| Crystal | Symmetry | System | Functional | Remark | Result |
|---|---|---|---|---|---|
| polar orthorhombic (Pca21) Hf0.5Zr0.5O2 with Sr on 6.25% of the cation sites and Ta on 12.5% of the cation sites | - | stress-free, one quasi-random Hf13Zr13Ta4Sr2O64 cell, uniform polarization reversal through the tetragonal structure | DFT-LDA | not checked against measurements | ferroelectric switching barrier 43.7 meV per formula unit; ΔE between final and initial polarization states, E_final − E_initial, with dopants kept on their original sites -14.5 meV per formula unit; Ps along c (ΔP/2) 53.6 μC/cm² |
| α-Al2O3 | R-3c | Mg on Al's site next to Zn on Al's site, charge -1, spin 1/2, about C1 symmetry, nucleus: Mg with 6 O at 1.93 to 2.09 Å, part of the defect, 1.98 Å from the atom with the most spin | HSE06 hybrid DFT | HSE06, which gave the structure, may spread the hole too far | site spin magnetisation (Voronoi-cell integration) -0.001 electrons; spin-up minus spin-down s occupation in the atom's PAW sphere -0.001 electrons |
| amorphous In-Ga-Zn oxide (In:Ga:Zn = 2:3:1) | - | O atom (neighbours Ga at 1.89 Å (which has 5 O), In at 2.12 Å (5 O), In at 2.34 Å (6 O), In at 2.42 Å (4 O); 2.52 Å from the defect) at an O vacancy (charge 0; the missing O was bonded to 2 In, 1 Ga and 1 Zn; nearest metals In at 1.9 Å, Ga at 2.2 Å, Zn at 2.4 Å, In at 2.8 Å and Ga at 3.5 Å), 1 eV broadening, energy scale calibrated to ZnO's measured peak | r2SCAN with a full core hole | such values missed their lab check; a learned potential made the glass | E_onset (O K-edge, σ = 0.25 Mb) 531.52 eV; intensity-weighted mean energy of the O K-edge absorption (528–548 eV) 538.35 eV; oxygen K-edge absorption peak energy (1st of 4 peaks) 533.0 eV; O K-edge absorption peak energy (2nd of 4 peaks) 538.1 eV; O K-edge XAS peak energy E_peak (3rd of 4) 540.5 eV; 4th peak energy in O K-XANES (of 4 peaks) 546.7 eV |
| Rh atom inserted into amorphous ZrSiO4 | - | charge state q = +3, electron chemical potential at midgap, average over the cells' most stable sites | PBEsol on r2SCAN geometries | not checked against measurements; a learned potential made the glass | dissolution energy relative to bulk Rh 3.44 eV; solution energy with a gas-phase Rh atom as reference -3.24 eV |